PBEsol ΔSCF on r2SCAN geometries run on zinc blende GaAs in F-43m, #216, nitrogen–arsenic complex (NAs–AsGa), charge 0, atom: Ga with 1 N at 1.93 Å and 3 As at 2.46 to 2.53 Å, 1.9 Å from the defect (remark: such values missed their lab check, which had only other elements; one k-point can split like atoms by about 0.3 eV) finished: Ga 2p binding energy shift with respect to the pristine bulk = -0.09 eV
HSE06 ΔSCF run on SiO2 on the polar faces of GaN, Ga atom (bonded to 3 N at 1.87 to 1.88 Å; 2.4 Å from the defect's centre; 5.7 Å into the GaN from the interface at the Ga face (0001) of GaN) (the higher in binding energy of 2 such) at an N vacancy (charge +3; 5.9 Å into the GaN from the interface at the N face (000-1) of GaN) in a stack (remark: atoms' shifts narrowly missed their lab check; one small model of the interface; not converged with the cell's size) finished: change in the same atom's Ga 2p binding energy on introducing the defect = 1.86 eV